derived from the RPA on the spins' coupling (on r²SCAN+U's orbitals) predicts that jacobsite (MnFe$_{2}$O$_{4}$) has an abs(ΔE$_{RPA}$) between FM and the lowest-lying non-FM ordering of 161 meV per magnetic atom.